First-principles data

formula	space group	case	functional	remark	result
amorphous Al2O3 surface carrying 7.2 × 10¹⁴ OH/cm²	-	gain peak (mostly the symmetric C-H stretch of CH3 bonded to Si) in the infrared difference spectrum (after less before, reacting groups only, field normal to the surface, 20 cm-1 line width) of the step O-H* + SiMe3(NMe2) → O-SiMe3* + HNMe2, in-plane cell area of 1.1 nm²	r²SCAN+rVV10	not checked against measurements; one small patch, and a learned potential made the glass; the product may have lower forms	infrared intensity gained (per cell, as that of one line of the same height) 6.4 km/mol
single gas-phase pair of neutral Na and Se atoms	-	lowest-energy electronic solution found, head-on encounter, energy as ECM	scalar-relativistic r²SCAN	not checked against measurements	distance of closest approach (at 1000 eV) 0.4539 Å; distance of closest approach (at 3000 eV) 0.2991 Å
pre-reaction complex for the gas-phase abstraction reaction RhCl(CO)2 + SiH3 → Rh(CO)2 + SiH3Cl	-	multiplicity: doublet	PBE0-D3(BJ)//ωB97X-D3(BJ)	not checked against measurements	enthalpy at 298 K relative to the separated reactants -168.1 kJ/mol
non-crystalline In–Ga–Zn oxide with [In]:[Ga]:[Zn] = 3:2:1	-	O atom (bonded to 3 In; 3.18 Å from the defect) at an O vacancy holding two H (charge +2; as one H on metal and a hydroxyl; the missing O was bonded to 2 In, 1 Ga and 1 Zn; nearest metals Ga at 1.9 Å, Zn at 2.4 Å, In at 2.7 Å, In at 3.0 Å and In at 3.7 Å)	HSE06 on r²SCAN geometries	such values missed their lab check; a learned potential made the glass	quadrupole coupling C_Q of ¹⁷O 6.07 MHz
OH/H-terminated Si(100)-(2×1) (one of each per dimer, all OH on the same side of the row) after replacement of 3.4 OH per nm² by F	-	recoil ejection of F from the surface, 1.18 nm² slab at 0 K, outermost F with 1 bond to substrate Si, launched at 6.816 eV along the outward normal, single run	r²SCAN molecular dynamics	-	gain in potential energy (at 6.76 fs) 1.56 eV; gain in potential energy (at 14.86 fs) 3.23 eV; gain in potential energy (at 23.86 fs) 4.33 eV; gain in potential energy (at 35.86 fs) 5.17 eV; gain in potential energy (at 50.86 fs) 5.66 eV; gain in potential energy (at 67.36 fs) 5.73 eV
interstitial H near the interface between nitrided SiO2 and the polar faces of 4H-SiC	-	in a-SiO2 at a distance of 3.5 Å from interface 1, where the 4H-SiC (0001) Si face meets nitrided SiO2, attached to 1 C when q = +1 and 1 Si when q = -1	HSE06	one site in one model; its depth differs with its charge	net spin moment (charge state -1) 0.00 μB; length of the H atom's shortest bond, to Si (charge state -1) 1.461 Å; intrinsic atomic orbital (IAO) charge of the H atom (charge state -1) -0.19 e
non-crystalline In–Ga–Zn oxide with [In]:[Ga]:[Zn] = 1:1:2	-	O atom (neighbours Ga at 1.82 Å (which has 4 O), Ga at 1.85 Å (3 O), Zn at 1.97 Å (4 O); 3.39 Å from the defect) at an O vacancy (charge +1; the missing O was bonded to 2 Ga and 1 Zn; nearest metals Ga at 1.9 Å, Zn at 2.6 Å, Ga at 2.9 Å, Zn at 3.1 Å and Zn at 3.2 Å)	LAK on r²SCAN geometries	not checked against measurements; a learned potential made the glass; this form is never the stable one in HSE06	isotropic ¹⁷O hyperfine coupling -69.3 MHz; principal ¹⁷O hyperfine value (smallest in size) -58.0 MHz; principal ¹⁷O hyperfine value (middle in size) -58.2 MHz; principal ¹⁷O hyperfine value (largest in size) -91.8 MHz
monoclinic ZrO2	P21/c	Cl on O's site, in its lowest form at each charge	DD-r²SCAN	not checked against measurements	relaxation volume (charge 0) 4.4 Å³
clean TiN(100)	-	inhibitor layer of methanesulfonic acid (bound by MeSO3H → CH3SO3* + ½ H2), A = 1.78 nm² per cell	rev-vdW-DF2//r²SCAN+rVV10	r2SCAN+rVV10 missed its lab check on layers' densities and losses; its electronic state is in doubt	reaction energy per added molecule (from 5.6 to 6.2 per nm²) 3.76 eV
N-covered Cu(100) at a coverage of 11.8 N atoms/nm², starting from the clean surface	-	surface area of 1.01 nm² per cell	RPBE//r²SCAN+rVV10	r2SCAN+rVV10 missed its lab check on level shifts; the slab may be too thin	work function 4.31 eV; change in work function from the unmodified surface -0.03 eV
Ga at the Σ9 (221)[1-10] symmetric tilt grain boundary in fcc Al	-	substituting on the most compressed Al site, one solute atom per 0.96 nm²	r2SCAN	this method missed its lab check	segregation energy from a substitutional site in bulk Al (negative if bound) -0.02 eV
reaction 3 Mo(C6H6)2(g) + 6 SiH2I2(g) → Mo3Si(s) + 6 C6H6(g) + SiI4(g) + 4 SiI2(g) + 6 H2(g)	-	-	r²SCAN+rVV10//rev-vdW-DF2	this method missed its lab check, putting depositions too far uphill	electronic reaction energy 0.41 eV; reaction free energy with each gas at 1 bar (200 °C) -5.11 eV; reaction free energy with each gas at 1 bar (300 °C) -6.18 eV; reaction free energy with each gas at 1 bar (400 °C) -7.27 eV